formula	case	theory	remark	relaxed N-H bond length, charge 0 [Å]	ω_e of the N-H stretch, charge state 0 [cm⁻¹]	anharmonic N-H stretch vibration wavenumber, q = 0 [cm⁻¹]	harmonic ν̃(N–D) for defect charge 0 [cm⁻¹]	anharmonic fundamental N–²H stretch wavenumber, charge state 0 [cm⁻¹]
Si dangling bond with three N back-bonds and added NH2 near the Si3N4 interface on the polar faces of Al0.25Ga0.75N	Al0.25Ga0.75N(000-1)/a-Si3N4, N face, interface 2, distance 1.0 Å into a-Si3N4	r²SCAN	one site in one model; this method missed its lab check	1.008	3571	3414	2609	2525
an N dangling bond (backed by three Ga) with added H near the interface of Si3N4 on the polar faces of GaN	1.1 Å into the GaN from interface 2, the N face, (000-1), of GaN against Si3N4	r²SCAN	one site in one model; this method missed its lab check	1.022	3417	3265	2496	2415
regular Ge-Ge bond with added NH near the interface of nitrided GeO2 on Ge(001)	depth in Ge = 1.1 Å, relative to interface 2	r²SCAN	one site in one model; the defect moves or rebonds away from this site; this method missed its lab check	1.024	3271	3021	2390	2258
O vacancy with added H and NH2 near the interface of SiO2 on Si(001) (model 2)	depth in Si = 0.8 Å, relative to interface 1	r²SCAN	one site in one model; this method missed its lab check	1.014	3523	3376	2574	2495